Computed values

With r2SCAN+U, we obtain for F6Mn2Sr [P-31m] a bulk modulus of 66 GPa.
Calculations on the (1 0 3) facet of Bi3In5 [I4/mcm] with r2SCAN+rVV10 yield a work function of 4.2 eV.
Calculations on CaCo2Si3 [I4/mmm] with r2SCAN (remark: the magnetic order is undecided) yield a largest atomic moment of 0.12 μB, a magnetisation of 0.02 T, a size of the spin polarisation at Fermi level of 1 % and a lead of parallel spins over the best other order of 0.0 meV per magnetic atom.
With r2SCAN, we obtain for AlCOY [P6_3mc] a net magnetic moment of 0.0 μB/atom.